Computed values

- Cu2Al3 (space group P-3m1), Ir substituting for Cu, 1 in 12: GGA-PBEsol (remark: doubtful) substitution energy -2.3 eV
- tetragonal Ba2SnBi2(100) slab (space group P4/mbm, no. 127), 16.8 Å thick film: MGGAC density of states within about 0.2 eV of the Fermi level 0.344 states/eV per atom
- orthorhombic CdHgSTe (space group I212121, no. 24), substitutional Bi impurity at the Hg site, 1 out of 8: GGA-PBEsol substitution energy 0.8 eV
- tetragonal BaTiN2 (space group P4/nmm, no. 129), neutral H interstitial defect, 32-atom supercell: optB88-vdW (remark: doubtful) net spin moment of the cell 0.184 μB, largest spin moment on one atom 0.024 μB
- tetragonal Co2ZrGe2(100) slab (space group I4/mmm, no. 139), 5.7 Å thick film: GGA-PBEsol surface energy 2.4 J/m2
- tetragonal Fe3Al (space group P4/mmm, no. 123), substitutional Co impurity at the Fe site (next to 4 Al and 10 Fe), 1 out of 24: SevenNet-l3i5 (machine-learned potential) substitution energy -0.4 eV
- rhombohedral CaTaN2(11-20) slab (space group R-3m, no. 166), 9.4 Å thick film: r²SCAN+SOC work function 2.3 eV
- ZnTe (space group F-43m), Sc substituting for Zn, 1 in 16: TASK net spin moment of the cell 0.993 μB, largest spin moment on one atom 0.706 μB
- tetragonal Ta5Mo2 (space group I4/mmm, no. 139): r²SCAN density of states within about 0.2 eV of the Fermi level 0.978 states/eV per atom
- trigonal TaReSi (space group P31m, no. 157), neutral Si monovacancy (9-fold site), 27-atom supercell, referenced to the pure elements: rev-vdW-DF2 (remark: doubtful: it includes the strain energy of another functional's geometry) formation energy 1.4 eV
- hexagonal Zr2Ga(10-10) slab (space group P63/mmc, no. 194), 4.2 Å thick film: r²SCAN density of states within about 0.2 eV of the Fermi level 1.575 states/eV per atom
- orthorhombic MoIr2(100) slab (space group Pnma, no. 62), 7.1 Å thick film: GGA-PBEsol work function 5.1 eV
- trigonal Y3ZnGa2 (space group P-3m1, no. 164), neutral Y monovacancy (next to 7 Ga and 1 Zn), 36-atom supercell, referenced to the pure elements: r²SCAN+rVV10 formation energy 1.8 eV
- monoclinic KLaHfZrO6 (space group Cm, no. 8): r²SCAN-L (remark: doubtful: the cell and its end members may not have kept one structure) energy of mixing from KLaZr2O6 and KLaHf2O6 in the C2/m structure 0.369 meV/atom
- InAl3N4 (space group R3m), (11-20) surface, 4.8 Å film: DFT-LDA (remark: doubtful: it includes the strain energy of another functional's geometry) surface energy 2.2 J/m2
- tetragonal Cu8Si(100) slab (space group I4/mmm, no. 139), 7.5 Å thick film: GGA-PBEsol work function 4.6 eV
- rhombohedral MgZn4S3Te2(11-20) slab (space group R3m, no. 160), 4.0 Å thick film: PET-OMAD-S (machine-learned potential) surface energy 0.2 J/m2
- tetragonal Sc4SbTe3 (space group I4/mmm, no. 139), neutral Sc self-interstitial, 32-atom supercell, referenced to the pure elements: GGA-PBEsol formation energy 3.1 eV
- hexagonal KBaSb(11-20) slab (space group P63/mmc, no. 194), 8.9 Å thick film: AM05 electron affinity 1.8 eV
- tetragonal CoPtNi2Al2 (space group P4mm, no. 99): PET-OMat-S (machine-learned potential) elastic constant C44 124.6 GPa, Poisson's ratio (Hill average) 0.362, longitudinal speed of sound in a polycrystal 5.037 km/s, transverse speed of sound in a polycrystal 2.342 km/s, elastic Debye temperature 339.3 K
- tetragonal Sc8InS4 (space group I4/m, no. 87), neutral Sc self-interstitial, 26-atom supercell, referenced to the pure elements: r²SCAN+rVV10 (remark: doubtful: it includes the strain energy of another functional's geometry) formation energy 2.9 eV
- tetragonal Sc2MnGe2(100) slab (space group P4/mbm, no. 127), 9.8 Å thick film: r²SCAN (remark: not the ground state) magnetic moment 0.8 μB/atom
- tetragonal Sc5As4Se (space group I4/m, no. 87): r²SCAN lattice constant a 8.653 Å, lattice constant c 5.471 Å, density 4.893 g/cm³, mean distance to the nearest neighbour 2.701 Å, mean distance from As to its 6 nearest neighbours 2.727 Å
- hexagonal ScRh6As4 (space group P-6m2, no. 187), neutral Rh monovacancy (4-fold site), 33-atom supercell: optPBE-vdW density of states within about 0.4 eV of the Fermi level 0.528 states/eV per atom